| Compound | Space group | Theory | Remark | Formation energy [eV/atom] |
|---|---|---|---|---|
| Pb2Ge2SSe7 | Cm | r2SCAN+rVV10 | doubtful: it includes the strain energy of another functional's geometry | -0.21 |